Calculated properties

bilayer of GaSe-type GaInS2 (S-Ga-In-S from the bottom) on GaSe in AbbA CaaC stacking, stacking listed bottom to top, anions in uppercase, layers strained to a common in-plane lattice constant | LDA (remark: not checked against measurements) | stacking energy relative to AbbA BccB 1.69 meV per unit cell | interlayer spacing d (between the facing atomic planes) 3.026 Å | out-of-plane potential difference (top minus bottom, in vacuum) -376.4 mV | interlayer shear frequency ω_S in the rigid-layer model 15.2 cm⁻¹ | interlayer breathing mode frequency in the rigid-layer approximation 26.6 cm⁻¹